[RPBE//rev-vdW-DF2] reaction Ir(C2H4)2(Cp)* → Ir(cyclo[CCHCHCHCH])(C2H4)2* + H* on Ir(111) precovered with 1.9 (Cp) per nm², 1.61 nm² of surface per periodic cell (remark: the layer has a lower arrangement that the search missed; the barrier may be too high, as the path starts above the reactants' lowest state; the reactant is unbound in this method, so this means little): reaction barrier measured from the adsorbed reactant = 0.72 eV
[HSE] corundum (alumina), defect pair of a magnesium dopant on an aluminum site and a fluorine dopant on an oxygen site (Mg_Al–F_O), charge +1, spin 1/2, about C1 symmetry, nucleus: Al with 6 O at 1.83 to 1.98 Å, 1.88 Å from the atom with the most spin (remark: HSE06, which gave the structure, may spread the hole too far; the isotropic part lacks core polarization): aluminum-27 A-tensor principal value closest to zero = -20.2 MHz, intermediate-magnitude principal component of A(²⁷Al) = -22.7 MHz, aluminum-27 A-tensor principal value with the largest magnitude = -23.2 MHz